Crystal & Symmetry & Case & Method & Remark & Result \\
\hline
K$_{4}$H$_{2}$ClBr & P2/m & neutral Br vacancy (V$_{\mathrm{Br}}$), supercell of 32 atoms & r²SCAN+D3(BJ)-ATM & - & net spin moment of the cell 1 μB; largest spin moment on one atom 0.019 μB \\
CaSn$_{2}$O$_{4}$ & Imma & substitutional As on the Sn site (As$_{\mathrm{Sn}}$) (2-fold site), As doping level: 8.33% & PBEsol & - & net spin moment of the cell 1 μB; largest spin moment on one atom 0.196 μB \\
Rb$_{2}$LiCrBr$_{6}$ & P-3m1 & substitutional Ba on the Rb site (Ba$_{\mathrm{Rb}}$), site fraction 1/6 & PBEsol & - & net spin moment of the cell 10 μB; largest spin moment on one atom 3.109 μB \\
NaBS$_{2}$ & R-3c & substitutional Pb on the Na site (Pb$_{\mathrm{Na}}$), Pb doping level: 8.33% & PBEsol & - & net spin moment of the cell 1 μB; largest spin moment on one atom 0.074 μB \\
Sc7NiBr12 & R-3 & neutral Sc vacancy (next to 6 Br), 40-atom cell & PBEsol & - & net spin moment of the cell 0.992 μB; largest spin moment on one atom 0.044 μB \\
Cu2HgSiS4 & Pmn21 & Fe substituting for Cu, 1 in 8 & PBEsol & - & net spin moment of the cell 3.074 μB; largest spin moment on one atom 2.519 μB \\
Cu3Nb2O8 & P-1 & Cl substituting for O (site 3 of 4), 12.5% Cl & r²SCAN+rVV10 & not the ground state & net spin moment of the cell 2 μB; largest spin moment on one atom 0.598 μB \\
CsYSnCl$_{6}$ & P312 & substitutional Se on the Cl site (Se$_{\mathrm{Cl}}$), Se doping level: 16.7% & PBEsol & - & net spin moment of the cell 0.910 μB; largest spin moment on one atom 0.212 μB \\
cubic CaSiO3 perovskite & Pm-3m & Ta substituting for Ca, 1 in 8 & rVV10 & doubtful: the moment doesn't fit the electron count, so bands are partly filled on this k-mesh & net spin moment of the cell 2.864 μB; largest spin moment on one atom 1.874 μB \\
O1-NiO$_{2}$ & P-3m1 & substitutional Cr on the Ni site (Cr$_{\mathrm{Ni}}$), site fraction 1/9 & rVV10 & - & net spin moment of the cell 2 μB; largest spin moment on one atom 1.588 μB \\
SiBiTe$_{3}$ & - & neutral Si antisite on the Bi site (Si$_{\mathrm{Bi}}$) in a sheet, supercell of 30 atoms & optB86b-vdW & doubtful & net spin moment of the cell 0.498 μB; largest spin moment on one atom 0.071 μB \\
SrMoO4 & C2/c & Au substituting for Mo, 1 in 4 & r2SCAN & - & net spin moment of the cell 3 μB; largest spin moment on one atom 0.619 μB \\
MnBi$_{2}$GeS$_{6}$ & R3 & neutral Mn antisite on the Bi site (Mn$_{\mathrm{Bi}}$) (site 2 of 2), supercell of 30 atoms & PBEsol & not the ground state & net spin moment of the cell 13 μB; largest spin moment on one atom 3.865 μB \\
UB2O6 & - & Be substituting for B in a sheet, 1 in 6 & r2SCAN & doubtful: the cell isn't fully relaxed & net spin moment of the cell 1 μB; largest spin moment on one atom 0.322 μB \\
zincblende HgSe & - & substitutional Cr on the Hg site (Cr$_{\mathrm{Hg}}$), site fraction 1/16 & LDA & - & net spin moment of the cell 3.926 μB; largest spin moment on one atom 3.536 μB \\
Cs$_{2}$TiP$_{2}$ & Ibam & substitutional vanadium on the Ti site, site fraction 1/6 & LDA & - & net spin moment of the cell 1 μB; largest spin moment on one atom 0.666 μB \\
ordered AlP$_{0.25}$As$_{0.75}$ & Pm & neutral P vacancy (V$_{\mathrm{P}}$), supercell of 32 atoms & PBEsol & doubtful: the moment doesn't fit the electron count, so bands are partly filled on this k-mesh & net spin moment of the cell 0.848 μB; largest spin moment on one atom 0.057 μB \\
Rb2MnSe2 & Ibam & Fe substituting for Mn, 1 in 6 & r²SCAN+rVV10 & not the ground state & net spin moment of the cell 29 μB; largest spin moment on one atom 4.427 μB \\
CdHg5S6 & P1 & Ag substituting for Cd, 1 in 4 & r²SCAN+D4 & - & net spin moment of the cell 1 μB; largest spin moment on one atom 0.208 μB \\
ordered Mg$_{0.5}$Zn$_{0.5}$O & P3m1 & neutral Zn vacancy (V$_{\mathrm{Zn}}$), supercell of 36 atoms & r2SCAN & - & net spin moment of the cell 2 μB; largest spin moment on one atom 0.292 μB \\
CsPdCl$_{3}$ & Ibam & substitutional Au on the Pd site (Au$_{\mathrm{Pd}}$), site fraction 1/8 & PBEsol & - & net spin moment of the cell 1 μB; largest spin moment on one atom 0.396 μB \\
ordered ZrSnS$_{1.5}$Se$_{2.5}$ & P3m1 & neutral Sn antisite on the S site (Sn$_{\mathrm{S}}$) (site 3 of 3), supercell of 36 atoms & AK13 & doubtful: the moment doesn't fit the electron count, so bands are partly filled on this k-mesh & net spin moment of the cell 3.806 μB; largest spin moment on one atom 0.769 μB \\
CdAl$_{2}$SnO$_{6}$ & R3 & neutral Cd vacancy (V$_{\mathrm{Cd}}$), supercell of 40 atoms & r2SCAN & - & net spin moment of the cell 2 μB; largest spin moment on one atom 0.371 μB \\
ScMnF$_{5}$ & C2/c & neutral interstitial Cu (Cu$_{\mathrm{i}}$), supercell of 28 atoms & r²SCAN+rVV10 & - & net spin moment of the cell 19 μB; largest spin moment on one atom 4.384 μB \\
CsAuS & Cmcm & Sb substituting for S, 1 in 8 & PBEsol+D3 & - & net spin moment of the cell 1 μB; largest spin moment on one atom 0.227 μB \\
thortveitite-type In$_{2}$Si$_{2}$O$_{7}$ & - & substitutional As on the O site (As$_{\mathrm{O}}$) (site 3 of 3), site fraction 1/28 & r²SCAN+D3(BJ)-ATM & - & net spin moment of the cell 1 μB; largest spin moment on one atom 0.265 μB \\
FeIn$_{2}$Se$_{4}$ & I-4 & substitutional Cu on the Fe site (Cu$_{\mathrm{Fe}}$), site fraction 1/5 & HSE06 & - & net spin moment of the cell 17 μB; largest spin moment on one atom 3.608 μB \\
Mg$_{3}$Cd$_{3}$SSe$_{5}$ & Cm & substitutional Bi on the Mg site (Bi$_{\mathrm{Mg}}$) (site 2 of 3), site fraction 1/9 & LDA & doubtful: the moment doesn't fit the electron count, so bands are partly filled on this k-mesh & net spin moment of the cell 0.750 μB; largest spin moment on one atom 0.410 μB \\
VPt$_{9}$Pd$_{2}$ & P4/mmm & substitutional Cr on the vanadium site (Cr$_{\mathrm{V}}$), site fraction 1/4 & PBEsol & doubtful & net spin moment of the cell 3.467 μB \\
ilmenite NiTiO$_{3}$ & R-3 & substitutional Mn on the Ti site (Mn$_{\mathrm{Ti}}$), Mn doping level: 25% & PBEsol+SOC & not the ground state; doubtful: the moment doesn't fit the electron count, so bands are partly filled on this k-mesh & net spin moment of the cell 8.832 μB; largest spin moment on one atom 2.501 μB; largest orbital moment on one atom, in size 0.152 μB \\
MgTaRuIr & F-43m & neutral Ta antisite on the Ru site (Ta$_{\mathrm{Ru}}$), supercell of 32 atoms & HSE06 & doubtful & net spin moment of the cell 3 μB; largest spin moment on one atom 1.344 μB \\
beta′-MoO$_{3}$ & P2$_{1}$/c & substitutional Ag on the Mo site (Ag$_{\mathrm{Mo}}$) (site 1 of 2), site fraction 1/8 & SOGGA11 & - & net spin moment of the cell 3 μB; largest spin moment on one atom 1.011 μB \\